First-principles data

At the rev-vdW-DF2 level, the reaction cyclo[CH(SiI)CHCHCHCH]* → cyclo[CH(Si)CHCHCHCH]* + I* on Mo/Si-terminated tetragonal MoSi2(110) (remark: not checked against measurements) shows a reaction energy (each species adsorbed separately) of 0.30 eV.

At the LAK on r2SCAN geometries level, a Ga atom (neighbours O at 1.84, 1.86, 1.88 and 1.89 Å; nearest metal Ga at 3.14 Å; 4.95 Å from the defect) at an O vacancy with one H 3.0 Å away (charge 0; as a hydroxyl; the missing O was bonded to 1 In and 2 Ga; the metals nearest to the vacant site are Ga at 1.4 Å, In at 1.7 Å, Ga at 1.7 Å, Ga at 3.3 Å and Ga at 3.4 Å) in non-crystalline In–Ga–Zn oxide with [In]:[Ga]:[Zn] = 1:4:1 (remark: not checked against measurements; a learned potential made the glass; it may ionize in a larger cell; the isotropic part lacks core polarization) shows an isotropic ⁶⁹Ga hyperfine coupling of 225 MHz, a principal ⁶⁹Ga hyperfine value (smallest in size) of 220 MHz, a principal ⁶⁹Ga hyperfine value (middle in size) of 220 MHz and a principal ⁶⁹Ga hyperfine value (largest in size) of 234 MHz.